Simulation summary

In2GaP3 (space group I-4m2) / PET-OMAD-S (machine-learned potential) / shear modulus (Hill average): 34.20 GPa / Young's modulus (Hill average): 88.06 GPa / elastic constant C11: 122.1 GPa / elastic constant C12: 30.17 GPa / elastic constant C13: 53.74 GPa / elastic constant C33: 101.7 GPa